First-principles data

Formula, Symmetry, Case, Functional, Remark, Result
Au8 Sn1 Zn2, C2/m, "(001) facet, 12.8 Å thick layer", PBEsol, doubtful, density of states within about 0.2 eV of the Fermi level 0.263 states/eV per atom
TaV2Ge6, C222, "(001) surface, 19.8 Å film", PBEsol, -, density of states within about 0.2 eV of the Fermi level 0.611 states/eV per atom; spin polarisation near the Fermi level -4.37 %; largest spin moment on one atom 1.172 μB
Ba1 Ca1 Zn1, P4/nmm, "(110) facet, 5.4 Å thick layer", HSE12s, -, density of states within about 0.2 eV of the Fermi level 0.986 states/eV per atom
HfCu4Zn4, I4/mmm, "(110) surface, 11.9 Å film", HSE06, -, density of states within about 0.2 eV of the Fermi level 0.358 states/eV per atom